First-principles data

Within r2SCAN+rVV10, cubic CsGeBr3 [Pm-3m, cubic] is found to have an average Bader volume per Cs atom of 38.9 Å3, an average Bader volume per Ge atom of 16.8 Å3 and an average Bader volume per Br atom of 36.7 Å3. Within HSE06, TlMnIn4S8 [R3m] is found to have a calculated energy gap of 0.0 eV. rhombohedral LiBi(BO3)2 [R-3, rhombohedral] was studied in r2SCAN, where its number of 6s electrons per bismuth atom in filled states equals 1.1, its centre of gravity of the occupied Bi 6s states with respect to the top of the valence band equals -9.39 eV, its number of 6p electrons per bismuth atom in filled states equals 1.1, its centre of gravity of the occupied Bi 6p states with respect to the top of the valence band equals -4.80 eV, its number of 2p electrons per boron atom in filled states equals 1.0 and its centre of gravity of the occupied B 2p states with respect to the top of the valence band equals -4.15 eV. Within HSE06, tetragonal Rb4InSbBr12 [P4/mmm, tetragonal] is found to have a calculated energy gap of 1.0 eV.